* layered α-AlLiO2, +1.6% biaxial strain in the (11-20) plane: DFT (r2SCAN) E(ε) − E(0) 4.166 meV atom⁻¹, mean in-plane stress σ∥ (positive = tensile) 5.655 GPa
* zinc-blende BP (space group F-43m), -4.5% biaxial strain in the (111) plane, other dimensions held: GFN1-xTB (tight binding) effective mass of electrons 0.50 m0; vs expt.: unstrained BP (zincblende, F-43m): electron mass 0.67 m_e (300 K)
* CuRuTiW (space group P4mm): DFT (r2SCAN) lattice constant a 3.124 Å, c-axis lattice parameter 5.870 Å, density 11.49 g/cm3, avg. NN distance rNN 2.588 Å
* rock-salt SSr: HSE06+D3(BJ) calculated energy gap 3.4 eV; vs expt.: band gap 4.1 eV (298 K)
* zinc-blende BeS, at 9 GPa: DFT (PBEsol) lattice constant a 4.724 Å, density 2.588 g/cm3, avg. NN distance rNN 2.045 Å, d_min(Be–first shell) 2.045 Å, maximum first-shell Be–neighbour separation r_max 2.045 Å, relative volume change -7.652 %; vs expt.: BeS (cubic, F-43m) at ambient pressure: density 2.36 g/cm³ (298 K); BeS (zincblende, F-43m) at ambient pressure: a = 4.85 Å (298 K)
* antiperovskite Ca3NSb: DFT (r2SCAN) hole effective mass (harmonic mean over directions) 0.210 m0
* TaAs2 (space group I4/mmm): DFT (PBEsol) Debye temperature (elastic) 373.5 K
* α-BW: DFT (PBEsol) lattice constant a 3.122 Å, c-axis lattice parameter 16.87 Å, density 15.72 g/cm3, avg. NN distance rNN 2.098 Å; vs expt.: a = 3.1, c = 17 Å (tetragonal), density 15.2 g/cm³ (298 K)